Simulation summary

[DFT (PBEsol)] hexagonal CoCrMn3Ge3 in #182: formation energy = -0.09 eV atom⁻¹